Calculated properties

Compound; Case; Method; Remark; Defect charge q stable over the whole Si₀.₇₅Ge₀.₂₅ bandgap [e]
Si dangling bond (backed by one Ge, one O and one Si) with B in place of the Si near the interface of HfO2/SiO2 on Si0.75Ge0.25(001) strained to Si; 0.6 Å into the Si0.75Ge0.25 from interface 1, the upper (001) face of Si0.75Ge0.25 against SiO2; HSE; "one site in one model; shallow levels aren't counted"; 0.00